DFT results

Task: estimate the r2SCAN ΔSCF on r2SCAN+rVV10 geometries result for a surface Rh atom (bonded to H and 9 Rh, and to Al of the adsorbate; 0.1 Å above the adsorbate-free surface's top heavy atom; one of 3 alike) beside intact adsorbed AlH3(NMe3) on bare Rh(111) (coverage 1.01 per nm²) (remark: its lab check passed, but had no case like this; partly dissociated, with a bond stretched by over 18%).
Answer: BE(Rh 3d5/2) relative to the Fermi edge with single-line experimental calibration 307.30 eV, binding energy offset of the rhodium 3d5/2 photoemission peak from the substrate's own peak 0.08 eV, ΔBE_initial(Rh 3d5/2) vs. substrate peak -0.23 eV and final-state component of the Rh 3d5/2 CLS (referenced to the substrate line) 0.31 eV